When the nickel bromide NiBr₃ (R-3, no. 148) is calculated with r2SCAN+U+rVV10, the net magnetization is 0.12 T and the spin polarization at the Fermi level is 100 %. When CrMn₂Ru intermetallic (P4/mmm, no. 123) is calculated with r²SCAN, the net magnetization is 0.87 T and the spin polarization at the Fermi level is 62 %. When the potassium protactinium sulfide K₂Pa₂S₅ (Cmce, no. 64) is calculated with r2SCAN+rVV10, the net magnetization is 0.11 T. When the vanadium iron germanide V₂FeGe (P2₁/m, no. 11) is calculated with r²SCAN, the net magnetization is 0.50 T and the spin polarization at the Fermi level is -13 %.